DFT results

compound	system	functional	remark	result
Al(N(CH3)2) adsorbed on Al-terminated Ni2Al3(10-11)	-	RPBE//rev-vdW-DF2	the same calculation in rev-vdW-DF2 missed its lab check	formation energy taking Al(s), CH$_4$(g), NH$_3$(g) and H$_2$(g) as the reference states 1.85 eV
atomic H adsorbed on Rh(211) precovered with 1.7 (EtCp) per nm²	1.78 nm² cell	RPBE//rev-vdW-DF2	the same calculation in rev-vdW-DF2 missed its lab check on clean surfaces	formation energy w.r.t. H$_2$ gas -0.34 eV